Computed values

MoO$_{2}$Br$_{2}$* → MoO$_{2}$Br* + Br* on Mo(110) precovered with 6.2 O/nm² (1.12 nm² cell) was studied in rev-vdW-DF2 (remark: the layer rearranges into a higher form than its reference, and a lower one may exist), where its molybdenum-bromine distance in the activated complex (bond being broken) equals 3.58 Å, its abs(ν$_{imag}$) at the TS, rigid slab equals 24 cm⁻¹, its transition-state net Bader charge of the adsorbate equals -2.23 e and its ZPE difference between transition state and initial state equals -0.01 eV.